Simulation summary

* OH adlayer on the Co/Si-terminated CoSi(100) surface, surface cell area 1.17 nm²: RPBE//rev-vdW-DF2 (remark: not checked against measurements; the surface itself rearranges; at best metastable in rev-vdW-DF2; lies above a mixture of thinner and denser layers in rev-vdW-DF2) integral formation energy per adsorbate at 10.2 nm⁻², H$_2$O(g)/H$_2$(g) references -0.13 eV
* an adlayer of CH2CHCH2 on Ni-terminated δ-Ni2Si(100) (axes b < a < c), 1.05 nm² cell: optB88-vdW//rev-vdW-DF2 (remark: not checked against measurements; the surface itself rearranges; a forced packing, past saturation) integral formation energy per adsorbate at 8.6 nm⁻², CH$_4$(g)/H$_2$(g) references 3.60 eV
* O/Mo$_3$Si(110) adlayer system with atomic O on the Si termination, surface cell area 1.35 nm²: rev-vdW-DF2 (remark: not checked against measurements; the surface itself rearranges) adlayer formation energy per adsorbate at 11.8/nm², with gas-phase O$_2$ as the reference state -3.27 eV, adlayer formation energy per adsorbate at 14.8/nm², with gas-phase O$_2$ as the reference state -3.19 eV, adlayer formation energy per adsorbate at 16.3/nm², with gas-phase O$_2$ as the reference state -3.12 eV, adlayer formation energy per adsorbate at 20.7/nm², with gas-phase O$_2$ as the reference state -2.90 eV
* overlayer of (CH$_3$)$_3$CN on the Mo/N-terminated (001) surface of β-Mo$_2$N, surface cell area 1.62 nm²: optB88-vdW//rev-vdW-DF2 (remark: not checked against measurements) mean energy of formation per adspecies at a surface density of 0.6 nm⁻², relative to CH$_4$(g), NH$_3$(g) and H$_2$(g) 1.25 eV, mean energy of formation per adspecies at a surface density of 1.2 nm⁻², relative to CH$_4$(g), NH$_3$(g) and H$_2$(g) 1.26 eV, mean energy of formation per adspecies at a surface density of 1.9 nm⁻², relative to CH$_4$(g), NH$_3$(g) and H$_2$(g) 1.28 eV, mean energy of formation per adspecies at a surface density of 2.5 nm⁻², relative to CH$_4$(g), NH$_3$(g) and H$_2$(g) 1.49 eV, mean energy of formation per adspecies at a surface density of 3.1 nm⁻², relative to CH$_4$(g), NH$_3$(g) and H$_2$(g) 1.61 eV, mean energy of formation per adspecies at a surface density of 3.7 nm⁻², relative to CH$_4$(g), NH$_3$(g) and H$_2$(g) 1.68 eV
* an adlayer of atomic Cl on Al-terminated Al3Ti(110), 1.4 nm² cell: rev-vdW-DF2 (remark: not checked against measurements; the surface itself rearranges; at best metastable in rev-vdW-DF2; may be far too high, as forms that rebuild the surface were set aside) adlayer formation energy per adsorbate at 8.6/nm², with gas-phase Cl$_2$ as the reference state -2.24 eV
* CH$_3$O adlayer on the Mo(111) surface, surface cell area 1.2 nm²: r²SCAN+rVV10//rev-vdW-DF2 (remark: the surface itself rearranges; a forced packing, past saturation) mean energy of formation per adspecies at a surface density of 14.1 nm⁻², relative to CH$_4$(g), H$_2$O(g) and H$_2$(g) 0.77 eV
* NH adlayer on Si-terminated C54-TiSi$_2$(111), surface cell area 1.36 nm²: RPBE//rev-vdW-DF2 (remark: not checked against measurements; the surface itself rearranges; a forced packing, past saturation) integral formation energy per adsorbate at 16.9 nm⁻², NH$_3$(g)/H$_2$(g) references 0.29 eV
* C$_2$H$_5$* on Al-terminated θ-CuAl$_2$(001), surface cell area 1.46 nm²: rev-vdW-DF2 (remark: not checked against measurements; the surface itself rearranges) integral formation energy per adsorbate at 10.3 nm⁻², CH$_4$(g)/H$_2$(g) references 1.82 eV
* Si* on Si-terminated NiSi$_2$(111), surface cell area 1.15 nm²: optB88-vdW//rev-vdW-DF2 (remark: not checked against measurements) integral formation energy per adsorbate at 0.9 nm⁻², SiH$_4$(g)/H$_2$(g) references -0.09 eV, integral formation energy per adsorbate at 2.6 nm⁻², SiH$_4$(g)/H$_2$(g) references -0.04 eV, integral formation energy per adsorbate at 7.8 nm⁻², SiH$_4$(g)/H$_2$(g) references 0.02 eV, integral formation energy per adsorbate at 15.6 nm⁻², SiH$_4$(g)/H$_2$(g) references 0.03 eV
* adsorbed CN on the Si-terminated (112) surface of tetragonal WSi$_2$, surface cell area 1.24 nm²: optB88-vdW//rev-vdW-DF2 (remark: not checked against measurements; the surface itself rearranges; at best metastable in rev-vdW-DF2; may be far too high, as forms that rebuild the surface were set aside) mean energy of formation per adspecies at a surface density of 14.5 nm⁻², relative to CH$_4$(g), NH$_3$(g) and H$_2$(g) 2.75 eV
* an adlayer of atomic C on Ru(10-11), 0.93 nm² cell: RPBE//rev-vdW-DF2 (remark: the surface itself rearranges) integral formation energy per adsorbate at 11.9 nm⁻², CH$_4$(g)/H$_2$(g) references 1.97 eV, integral formation energy per adsorbate at 13.0 nm⁻², CH$_4$(g)/H$_2$(g) references 1.99 eV, integral formation energy per adsorbate at 15.1 nm⁻², CH$_4$(g)/H$_2$(g) references 2.09 eV
* an adlayer of atomic O on W(110), 1.14 nm² cell: rev-vdW-DF2 (remark: the surface itself rearranges; at best metastable in rev-vdW-DF2) adlayer formation energy per adsorbate at 19.3/nm², with gas-phase O$_2$ as the reference state -3.33 eV
* an adlayer of CH2CHCH2 on Al/Co-terminated CoAl(110), 0.91 nm² cell: optB88-vdW//rev-vdW-DF2 (remark: not checked against measurements; lies above a mixture of thinner and denser layers in rev-vdW-DF2) integral formation energy per adsorbate at 5.5 nm⁻², CH$_4$(g)/H$_2$(g) references 2.74 eV
* CH$_3$C adlayer on Si-terminated TaSi$_2$(10$\bar{1}$2), surface cell area 1.53 nm²: r²SCAN+rVV10//rev-vdW-DF2 (remark: not checked against measurements; the surface itself rearranges) integral formation energy per adsorbate at 7.9 nm⁻², CH$_4$(g)/H$_2$(g) references 2.10 eV, integral formation energy per adsorbate at 8.5 nm⁻², CH$_4$(g)/H$_2$(g) references 2.21 eV, integral formation energy per adsorbate at 9.8 nm⁻², CH$_4$(g)/H$_2$(g) references 2.42 eV, integral formation energy per adsorbate at 10.5 nm⁻², CH$_4$(g)/H$_2$(g) references 2.55 eV
* layer of N adatoms on the Si-terminated (10$\bar{1}$1) surface of hexagonal MoSi$_2$, surface cell area 1.07 nm²: r²SCAN+rVV10//rev-vdW-DF2 (remark: not checked against measurements; the surface itself rearranges; lies above a mixture of thinner and denser layers in rev-vdW-DF2) adlayer formation energy per adsorbate at 5.6/nm², with gas-phase N$_2$ as the reference state -0.81 eV, adlayer formation energy per adsorbate at 7.5/nm², with gas-phase N$_2$ as the reference state -0.88 eV, adlayer formation energy per adsorbate at 9.4/nm², with gas-phase N$_2$ as the reference state -1.04 eV, adlayer formation energy per adsorbate at 11.2/nm², with gas-phase N$_2$ as the reference state -1.09 eV, adlayer formation energy per adsorbate at 13.1/nm², with gas-phase N$_2$ as the reference state -1.14 eV
* OH adsorbate layer on the Si termination of TiSi(210) (axis convention b < c < a), surface cell area 0.97 nm²: rev-vdW-DF2 (remark: not checked against measurements; the surface itself rearranges; lies above a mixture of thinner and denser layers in rev-vdW-DF2) integral formation energy per adsorbate at 14.4 nm⁻², H$_2$O(g)/H$_2$(g) references -0.86 eV